First-principles data

Within DFT-r2SCAN, Fe8Al2Si (iron aluminum silicide) [R-3m] is found to have an E_form of -0.20 eV atom⁻¹.